Calculated properties

DFT-r2SCAN gives Mg8Sn2Bi [C2/m] an average volume of magnesium atoms by Bader partitioning of 12.0 Å3, an average volume of tin atoms by Bader partitioning of 55.1 Å3 and an average volume of bismuth atoms by Bader partitioning of 54.6 Å3.
DFT-r2SCAN gives MgAg2Au9 [P4/mmm] an average volume of magnesium atoms by Bader partitioning of 5.5 Å3, an average volume of silver atoms by Bader partitioning of 15.2 Å3 and an average volume of gold atoms by Bader partitioning of 19.2 Å3.
DFT-r2SCAN predicts that Ca3Fe4Ge4 [I-43m] has an average volume of calcium atoms by Bader partitioning of 14.5 Å3, an average volume of iron atoms by Bader partitioning of 14.1 Å3 and an average volume of germanium atoms by Bader partitioning of 27.2 Å3.
DFT-r2SCAN predicts that Sc4AgAu5 [P4/mmm] has an average volume of scandium atoms by Bader partitioning of 10.8 Å3, an average volume of silver atoms by Bader partitioning of 16.9 Å3 and an average volume of gold atoms by Bader partitioning of 25.8 Å3.
DFT-r2SCAN predicts that DyCoSi [Pnma] has an average volume of dysprosium atoms by Bader partitioning of 15.8 Å3, an average volume of cobalt atoms by Bader partitioning of 15.1 Å3 and an average volume of silicon atoms by Bader partitioning of 18.6 Å3.
DFT-r2SCAN predicts that Dy2Co7B3 [P6/mmm] has an average volume of dysprosium atoms by Bader partitioning of 14.5 Å3, an average volume of cobalt atoms by Bader partitioning of 11.9 Å3 and an average volume of boron atoms by Bader partitioning of 8.3 Å3.
r²SCAN+rVV10 predicts that TlBa3I2 [Immm] has an average volume of thallium atoms by Bader partitioning of 62.0 Å3, an average volume of barium atoms by Bader partitioning of 32.5 Å3 and an average volume of iodine atoms by Bader partitioning of 52.8 Å3.
DFT-r2SCAN gives La2Pd3GaAs4 [P-4m2] an average volume of lanthanum atoms by Bader partitioning of 22.2 Å3, an average volume of palladium atoms by Bader partitioning of 19.2 Å3, an average volume of gallium atoms by Bader partitioning of 17.0 Å3 and an average volume of arsenic atoms by Bader partitioning of 20.7 Å3.